{"compound": "GeSi₉C₂", "space_group": "Cm", "system": "+3% equibiaxial strain in (010)", "method": "r²SCAN", "a [Å]": 19.25, "b-axis length [Å]": 3.536, "unit-cell parameter c [Å]": 6.474, "crystal density [g/cm3]": 2.791, "mean nearest-neighbor separation [Å]": 2.113, "minimum first-shell coordination distance d_min of C [Å]": 1.966}
{"compound": "norsethite BaMgC₂O₆", "space_group": "R-3m", "system": "relaxed from R-3m", "method": "GW (G₀W₀@PBE)", "computed smallest valence-to-conduction band gap at the same k-point [eV]": 7.093}